formula & space group & case & theory & remark & result \\
\hline
amorphous Ga-Zn oxide (Ga:Zn = 1:5) & - & Ga atom (bonded to 4 O; 3.76 Å from the defect) at an O vacancy with one H 2.5 Å away (charge -1; as H on metal; the missing O was bonded to 1 Ga and 3 Zn; the metals nearest to the vacant site are Ga at 1.6 Å, Zn at 1.6 Å, Zn at 1.7 Å, Zn at 2.5 Å and Ga at 3.2 Å) & r²SCAN & not checked against measurements; a learned potential made the glass; metals trap two of the electrons, and in HSE06 such forms are almost never as stable as charge +1; without the cell's charged background, about 0.2 eV higher per unit of positive charge; with the core hole its sign may differ & ΔEB(Ga 1s, initial state) with respect to the pristine-film Ga average -0.18 eV; Ga 1s binding energy shift without final-state effects, relative to the same atom in the absence of the defect 0.02 eV \\
bare wz-ZnO(10-10) surface & - & reaction ZrCp(NMe2)3 → Zr(C5H5)(NMe2)2* + NMe2* (dissociative adsorption), 1.34 nm² surface cell & rev-vdW-DF2//r2SCAN+rVV10 & r2SCAN+rVV10 missed its lab check on barriers; a higher saddle may lie on the way; a lower path may exist; crowded by its periodic images; the saddle covers only a later part of the step; the saddle covers only part of the step & activation energy of the reverse reaction 0.92 eV \\
amorphous indium gallium zinc oxide with an atomic ratio of In:Ga:Zn = 4:2:3 & - & Zn atom (bonded to 3 O; to 4 O without the defect; 1.73 Å from the defect) at an O vacancy with one H 2.2 Å away (charge -1; as H on metal; the missing O was bonded to 2 In and 2 Ga; the metals nearest to the vacant site are In at 1.5 Å, Zn at 1.7 Å, In at 2.3 Å, Ga at 2.8 Å and Ga at 3.7 Å) & r²SCAN & not checked against measurements; a learned potential made the glass; metals trap two of the electrons, and in HSE06 such forms are almost never as stable as charge +1; without the cell's charged background, about 0.2 eV higher per unit of positive charge; with the core hole its sign may differ & ΔEB(Zn 1s, initial state) with respect to the pristine-film Zn average 0.86 eV; Zn 1s binding energy shift without final-state effects, relative to the same atom in the absence of the defect 1.04 eV \\
gaseous PCl2(NiPr2)⁺ & - & doublet, cation of: dichloro(diisopropylamino)phosphine & ωB97X-D3(BJ) & the ion is at best metastable & highest Hirshfeld atomic spin density on any Cl atom 0.12; spin population on the N(iPr)2 ligand (Hirshfeld) 0.41 \\
chd* → cyclo[CH2CHCHCHCHCH]* + H* over ruthenium (0001) precovered with 7.9 CO adsorbates per nm² & - & 1.02 nm² cell, chd: 1,3-cyclohexadiene & harmonic transition-state theory on rev-vdW-DF2 & this method missed its lab check on clean surfaces' barriers; may be too fast, as any rise to the separated fragments isn't counted & log10(kf/s⁻¹) at 200 °C 13.0; log10(kf/s⁻¹) at 300 °C 13.1; log10(kf/s⁻¹) at 400 °C 13.1 \\
amorphous indium gallium zinc oxide with an atomic ratio of In:Ga:Zn = 5:1:6 & - & O atom (bonded to 1 In, 1 Ga and 2 Zn; 2.41 Å from the defect) at an O vacancy with one H 2.7 Å away (charge -1; as H on metal; the missing O was bonded to 2 In and 2 Zn; the metals nearest to the vacant site are In at 1.7 Å, Zn at 1.9 Å, In at 2.0 Å, Zn at 2.7 Å and Ga at 3.6 Å) & HSE06 on r2SCAN geometries & such values missed their lab check; a learned potential made the glass; it may ionize in a larger cell; metals trap two of the electrons, and in HSE06 such forms are almost never as stable as charge +1 & C_Q(¹⁷O) 2.31 MHz \\
S vacancy with added F near the interface of amorphous HfO2 on monolayer WS2 & - & located in the single layer of WS2, 1.5 Å off interface #1 & HSE06+D3(BJ) & one site in one model; its depth differs with its charge & spin-only total magnetic moment of the supercell, charge state -3 0.00 μ_B; F–Hf bond length, the shortest bond of the F atom, in charge state -3 1.925 Å; intrinsic atomic orbital charge, F atom, q = -3 -0.52 e \\
β-trisilicon tetranitride & P6_3/m & titanium substitutional on silicon neighboring a silicon-on-nitrogen antisite, charge +2, spin 3/2, on the N site with 3 Si at a mean 1.74 Å, about Cs symmetry, nucleus: Si with 3 N at 1.73 to 1.76 Å, 2.56 Å from the atom with the most spin, mean of 2 alike & DD-PBE0 on HSE06 geometries & the ground state is unsure; the isotropic part lacks core polarization & ²⁹Si isotropic hyperfine coupling constant -60.5 MHz; anisotropic part b of the silicon-29 hyperfine interaction (where A∥ = a + 2b) -6.09 MHz \\
pristine platinum (111) substrate & - & Si atom (in H3NSi3; bonded to H and N, and to 3 Pt of the surface; one of 3 alike) of reacted trisilylamine (split into H3NSi3 (on Pt) and 6 × H (on Pt)), surface concentration Γ = 0.94 nm⁻² & RPBE ΔSCF on r2SCAN+rVV10 geometries & not checked against measurements; other products may be lower & ΔBE(Si 2p3/2) vs. Si bonded to 3 H and N in SiH3(NSi2H6)(g) (adsorbate-free surface work function added) -1.39 eV \\
Zn2SnO4 (P4122) with 25% of the Sn sites occupied by Sb (3.1×10²¹ cm⁻³) & - & periodic dopants in the neutral charge state, lattice vectors of the r2SCAN-relaxed undoped host, spin-orbit effects omitted & TASK on r2SCAN geometries & the same calculation in HSE06 missed its lab check & computed band gap change of the undoped host at the same electron concentration in a jellium background -0.104 eV; absorption-edge upshift ΔE (undoped host + jellium, same electron concentration n) 1.738 eV; optical mass of the pristine host at the same free-electron density with compensating jellium 0.605 m_0; unscreened free-carrier plasma energy of the undoped crystal with as many electrons and a uniform neutralising background 2.65 eV \\
amorphous Si2N2O with 1.7 NH2/nm², 3.4 OH/nm² and 3.4 NH/nm², after uptake of 3.4 HF/nm² & - & 1.18 nm² surface cell & r2SCAN+rVV10 & a rebuilt layer, which a real surface needn't reach; from a provisional projection; one patch of a glass that a learned potential made; the starting surface has a lower form & average N-Si back-bond ICOHP before surface modification (bonds that stay intact, surface N that receives 1 added H) -8.17 eV; mean ICOHP of remaining nitrogen–silicon back bonds after the modification at surface N attached to 1 added H -8.61 eV \\
molybdenite (molybdenum(IV) sulfide) & P6_3/mmc & titanium substitutional on molybdenum neighboring an oxygen substitutional on sulfur, 2H polytype, at the measured lattice, charge -1, Cs symmetry, atom: the defect's O, with 1 Ti and 2 Mo as neighbours & r²SCAN & - & on-site force constant along the stiffest axis (all other atoms fixed) 15.9 eV/Å²; middle eigenvalue of the on-site force-constant matrix with all other atoms held fixed 12.9 eV/Å²; lowest eigenvalue of the single-atom Hessian (all other atoms frozen) 11.8 eV/Å² \\
pristine molybdenum (110) surface & - & one impact of a neutral 50 eV Ar atom, 0° off normal, aimed 0.1 Å from the uppermost Mo, initial line of flight 0.10 Å from top Mo and 1.47 Å from Mo at depth 2.1 Å, T_sub = 0 K & r2SCAN molecular dynamics & not checked against measurements; not converged with the k-mesh; one trajectory, not a mean & post-relaxation number of broken bonds between the remaining slab atoms 16; number of bonds created between the surviving slab atoms after relaxation 10 \\
substrate-free ultrathin HfO2 film (polar orthorhombic Pmn21 parent phase, (010) orientation, 6 cation layers) & - & hkl in the 3.4 × 5.1 × 3.8 Å cell setting, 2 H2O/26 Å² adsorbed on each face & PBEsol on r2SCAN+rVV10 geometries & not checked against measurements; sensitive to the arrangement of H & abs. face-to-face vacuum-level offset 0.01 eV \\
pseudomorphic Al0.25Ga0.75N on GaN(0001) & - & N vacancy (charge -1; 6.2 Å into the GaN from the interface at the N face (000-1) of GaN; nearest its centre are Ga at 1.8 Å, Ga at 1.8 Å and Ga at 1.8 Å) in a stack & PBEsol on HSE06 geometries & atoms' shifts narrowly missed their lab check; one small model of the interface; the alloy is an ordered stand-in & mean initial-state N 1s core-electron binding energy shift (ΔCEBE) induced by the defect on 4 atoms lying 3.3 Å from its centre -0.47 eV; defect-induced initial-state N 1s core-level shift for one atom 3.4 Å from the defect center -0.61 eV \\
reaction cyclo[CH(SiH3)CHCHCHCH]* → cyclo[CH(SiH2)CHCHCHCH]* + H* on Ni/Si-terminated NiSi(010) (axes b < a < c) & - & - & rev-vdW-DF2 & this method missed its lab check & Ea from the adsorbed reactant 0.08 eV; energy of the activated complex relative to the reactant in the gas phase -2.60 eV \\